Computed values

When CoRh in P$\bar{6}$m2 is calculated with PW91, the DOS within ~0.2 eV of E$_{F}$ is 1.161 states/eV per atom, the average electron speed at the Fermi level is 3.471 10⁵ m/s, the spin polarization P close to the Fermi level is -17.66 % and the maximum local spin moment is 1.942 Bohr magnetons.
We ran PBEsol on Mn$_{2}$Co$_{3}$Ni$_{3}$ in P$\bar{4}$m2 (uniaxial strain ε = -1% along [001]) and found that its DOS within ~0.2 eV of E$_{F}$ is 1.419 states/eV per atom, its spin polarization P close to the Fermi level is 22.21 % and its maximum local spin moment is 2.710 Bohr magnetons.
We ran PBE on InGa5P4 in R3m and found that its DOS within ~0.2 eV of E$_{F}$ is 0.064 states/eV per atom.
We ran PBEsol on tungsten diarsenide in C2/m and found that its DOS within ~0.2 eV of E$_{F}$ is 0.412 states/eV per atom.
When Hf$_{2}$V$_{2}$Si$_{3}$Ge in Pm is calculated with PBE, the DOS within ~0.2 eV of E$_{F}$ is 0.574 states/eV per atom.
We ran LDA on NiAl in P213 (on the lattice of NiSi) and found that its DOS within ~0.2 eV of E$_{F}$ is 0.283 states/eV per atom.
We ran PBEsol on NbMo in Cmmm and found that its DOS within ~0.2 eV of E$_{F}$ is 0.636 states/eV per atom and its average electron speed at the Fermi level is 7.541 10⁵ m/s.
We ran PBEsol on rutile-type iridium oxide (at p = 2 GPa) and found that its DOS within ~0.2 eV of E$_{F}$ is 0.471 states/eV per atom, its intraband plasma frequency ω$_{p}$ (isotropic average) is 3.950 eV, its in-plane Drude plasma frequency is 4.254 eV, its c-axis Drude plasma frequency is 3.257 eV, its direction-averaged ρλ is 11.79 10⁻¹⁶ Ω m² and its basal-plane ρλ is 10.57 10⁻¹⁶ Ω m².